First-principles data

the gas-phase reaction YCp2Me → YCp2 + Me by a collision-limit estimate on PBE0-D3(BJ) (remark: not checked against measurements) => log10 of an upper bound on the high-pressure rate constant in s⁻¹ at 200 °C -13.1, log10 of an upper bound on the high-pressure rate constant in s⁻¹ at 300 °C -7.7, log10 of an upper bound on the high-pressure rate constant in s⁻¹ at 400 °C -4.0
gas-phase reaction TaCpCl4 → TaCl4 + Cp by a collision-limit estimate on ωB97M-V//PBE0-D3(BJ) (remark: not checked against measurements) => log10 of an upper bound on the high-pressure rate constant in s⁻¹ at 200 °C -8.5, log10 of an upper bound on the high-pressure rate constant in s⁻¹ at 300 °C -3.3, log10 of an upper bound on the high-pressure rate constant in s⁻¹ at 400 °C 0.3
gas-phase reaction Zr(OMe)4(PMe3) → Zr(OMe)4 + PMe3 by a collision-limit estimate on ωB97M(2)//PBE0-D3(BJ) (remark: not checked against measurements) => log10 of an upper bound on the high-pressure rate constant in s⁻¹ at 200 °C 12.5
gas-phase reaction Pd(OAc)2 → Pd(OAc) + OAc by a collision-limit estimate on ωB97M(2)//PBE0-D3(BJ) (remark: not checked against measurements) => log10 of an upper bound on the high-pressure rate constant in s⁻¹ at 200 °C -18.5, log10 of an upper bound on the high-pressure rate constant in s⁻¹ at 300 °C -11.6, log10 of an upper bound on the high-pressure rate constant in s⁻¹ at 400 °C -6.8
gas-phase reaction Ga(allyl) → Ga + allyl by a collision-limit estimate on CCSD(T)//PBE0-D3(BJ) (remark: not checked against measurements; the program warned about an electronic state) => log10 of an upper bound on the high-pressure rate constant in s⁻¹ at 200 °C -8.5, log10 of an upper bound on the high-pressure rate constant in s⁻¹ at 300 °C -4.2, log10 of an upper bound on the high-pressure rate constant in s⁻¹ at 400 °C -1.2
gas-phase reaction TaF5(NCMe) → TaF5 + MeCN, NCMe: acetonitrile by a collision-limit estimate on CCSD(T)//PBE0-D3(BJ) (remark: not checked against measurements) => log10 of an upper bound on the high-pressure rate constant in s⁻¹ at 200 °C 7.2, log10 of an upper bound on the high-pressure rate constant in s⁻¹ at 300 °C 9.1, log10 of an upper bound on the high-pressure rate constant in s⁻¹ at 400 °C 10.3
gas-phase reaction [Mg(NEt2)2]2 → 2 Mg(NEt2)2 by a collision-limit estimate on r²SCAN-D4//PBE0-D3(BJ) (remark: not checked against measurements) => log10 of an upper bound on the high-pressure rate constant in s⁻¹ at 200 °C -3.3, log10 of an upper bound on the high-pressure rate constant in s⁻¹ at 300 °C 0.9, log10 of an upper bound on the high-pressure rate constant in s⁻¹ at 400 °C 3.9
gas-phase reaction NbCl4(NH2) → NbCl4 + NH2 by a collision-limit estimate on ωB97M(2)//PBE0-D3(BJ) (remark: not checked against measurements) => log10 of an upper bound on the high-pressure rate constant in s⁻¹ at 200 °C -12.8, log10 of an upper bound on the high-pressure rate constant in s⁻¹ at 300 °C -7.4, log10 of an upper bound on the high-pressure rate constant in s⁻¹ at 400 °C -3.6
the gas-phase reaction WOF4(SMe2) → WOF4 + Me2S by a collision-limit estimate on ωB97M-V//PBE0-D3(BJ) (remark: not checked against measurements) => log10 of an upper bound on the high-pressure rate constant in s⁻¹ at 200 °C 9.4, log10 of an upper bound on the high-pressure rate constant in s⁻¹ at 300 °C 10.8, log10 of an upper bound on the high-pressure rate constant in s⁻¹ at 400 °C 11.8
gas-phase reaction PH2 → PH + H by a collision-limit estimate on ωB97M-V//PBE0-D3(BJ) (remark: not checked against measurements) => log10 of an upper bound on the high-pressure rate constant in s⁻¹ at 200 °C -20.2, log10 of an upper bound on the high-pressure rate constant in s⁻¹ at 300 °C -13.9, log10 of an upper bound on the high-pressure rate constant in s⁻¹ at 400 °C -9.5
gas-phase reaction Cr(nacnac)3 → Cr(nacnac)2 + nacnac, nacnac: N,N'-dimethyl-2,4-pentanediiminato by a collision-limit estimate on ωB97M-V//PBE0-D3(BJ) (remark: not checked against measurements) => log10 of an upper bound on the high-pressure rate constant in s⁻¹ at 200 °C -9.7, log10 of an upper bound on the high-pressure rate constant in s⁻¹ at 300 °C -4.0, log10 of an upper bound on the high-pressure rate constant in s⁻¹ at 400 °C 0.0
gas-phase reaction GaMe → Ga + Me by a collision-limit estimate on PBE0-D3(BJ) (remark: not checked against measurements) => log10 of an upper bound on the high-pressure rate constant in s⁻¹ at 200 °C -12.3, log10 of an upper bound on the high-pressure rate constant in s⁻¹ at 300 °C -7.4, log10 of an upper bound on the high-pressure rate constant in s⁻¹ at 400 °C -3.9
gas-phase reaction SiMe3(NMe2) → SiMe2(NMe2) + Me by a collision-limit estimate on CCSD(T)//PBE0-D3(BJ) (remark: not checked against measurements) => log10 of an upper bound on the high-pressure rate constant in s⁻¹ at 200 °C -22.9, log10 of an upper bound on the high-pressure rate constant in s⁻¹ at 300 °C -15.7, log10 of an upper bound on the high-pressure rate constant in s⁻¹ at 400 °C -10.6
gas-phase reaction SiI2 → SiI + I by a collision-limit estimate on ωB97M(2)//PBE0-D3(BJ) (remark: not checked against measurements) => log10 of an upper bound on the high-pressure rate constant in s⁻¹ at 200 °C -14.5, log10 of an upper bound on the high-pressure rate constant in s⁻¹ at 300 °C -9.2, log10 of an upper bound on the high-pressure rate constant in s⁻¹ at 400 °C -5.5
gas-phase reaction Te(OtBu)2 → Te(OtBu) + OtBu by a collision-limit estimate on ωB97M(2)//PBE0-D3(BJ) (remark: not checked against measurements) => log10 of an upper bound on the high-pressure rate constant in s⁻¹ at 200 °C -7.5, log10 of an upper bound on the high-pressure rate constant in s⁻¹ at 300 °C -2.6, log10 of an upper bound on the high-pressure rate constant in s⁻¹ at 400 °C 0.8
the gas-phase reaction InPhCl2 → InCl2 + Ph by a collision-limit estimate on ωB97M-V//PBE0-D3(BJ) (remark: not checked against measurements) => log10 of an upper bound on the high-pressure rate constant in s⁻¹ at 200 °C -14.3, log10 of an upper bound on the high-pressure rate constant in s⁻¹ at 300 °C -8.4, log10 of an upper bound on the high-pressure rate constant in s⁻¹ at 400 °C -4.2
gas-phase reaction Nb(NtBu)H3 → Nb(NtBu)H2 + H by a collision-limit estimate on PBE0-D3(BJ) (remark: not checked against measurements) => log10 of an upper bound on the high-pressure rate constant in s⁻¹ at 200 °C -14.5, log10 of an upper bound on the high-pressure rate constant in s⁻¹ at 300 °C -8.9, log10 of an upper bound on the high-pressure rate constant in s⁻¹ at 400 °C -5.0
gas-phase reaction CuI2 → CuI + I by a collision-limit estimate on ωB97M-V//PBE0-D3(BJ) (remark: not checked against measurements; spin-orbit coupling is treated only roughly) => log10 of an upper bound on the high-pressure rate constant in s⁻¹ at 200 °C 0.8, log10 of an upper bound on the high-pressure rate constant in s⁻¹ at 300 °C 3.5, log10 of an upper bound on the high-pressure rate constant in s⁻¹ at 400 °C 5.4
the gas-phase reaction Cu(hfac)(vtms) → Cu(hfac) + SiMe3(vinyl), hfac: hexafluoroacetylacetonato, vtms: vinyltrimethylsilane by a collision-limit estimate on ωB97M-V//PBE0-D3(BJ) (remark: not checked against measurements) => log10 of an upper bound on the high-pressure rate constant in s⁻¹ at 200 °C 1.2, log10 of an upper bound on the high-pressure rate constant in s⁻¹ at 300 °C 4.4, log10 of an upper bound on the high-pressure rate constant in s⁻¹ at 400 °C 6.7
gas-phase reaction NbF5 → NbF4 + F by a collision-limit estimate on ωB97M-V//PBE0-D3(BJ) (remark: not checked against measurements) => log10 of an upper bound on the high-pressure rate constant in s⁻¹ at 200 °C -38.3, log10 of an upper bound on the high-pressure rate constant in s⁻¹ at 300 °C -28.5, log10 of an upper bound on the high-pressure rate constant in s⁻¹ at 400 °C -21.6
gas-phase reaction RhCp(cod) → Rh(cod) + Cp, cod: 1,5-cyclooctadiene by a collision-limit estimate on r²SCAN-D4//PBE0-D3(BJ) (remark: not checked against measurements) => log10 of an upper bound on the high-pressure rate constant in s⁻¹ at 200 °C -21.6, log10 of an upper bound on the high-pressure rate constant in s⁻¹ at 300 °C -14.3, log10 of an upper bound on the high-pressure rate constant in s⁻¹ at 400 °C -9.1
gas-phase reaction Zr(SiH3)Cl3 → Zr(SiH3)Cl2 + Cl by a collision-limit estimate on ωB97M-V//PBE0-D3(BJ) (remark: not checked against measurements) => log10 of an upper bound on the high-pressure rate constant in s⁻¹ at 200 °C -37.0, log10 of an upper bound on the high-pressure rate constant in s⁻¹ at 300 °C -27.4, log10 of an upper bound on the high-pressure rate constant in s⁻¹ at 400 °C -20.7
gas-phase reaction WCl5(OH2) → WCl5 + H2O by a collision-limit estimate on CCSD(T)//PBE0-D3(BJ) (remark: not checked against measurements; spin-orbit coupling is treated only roughly) => log10 of an upper bound on the high-pressure rate constant in s⁻¹ at 200 °C 10.0, log10 of an upper bound on the high-pressure rate constant in s⁻¹ at 300 °C 11.0, log10 of an upper bound on the high-pressure rate constant in s⁻¹ at 400 °C 11.8
gas-phase reaction RhCp(C2Me2)(CO) → RhCp(CO) + butyne, C2Me2: 2-butyne, butyne: 2-butyne by a collision-limit estimate on PBE0-D3(BJ) (remark: not checked against measurements; a ground state's spin is unsure) => log10 of an upper bound on the high-pressure rate constant in s⁻¹ at 200 °C -2.1, log10 of an upper bound on the high-pressure rate constant in s⁻¹ at 300 °C 1.5, log10 of an upper bound on the high-pressure rate constant in s⁻¹ at 400 °C 4.1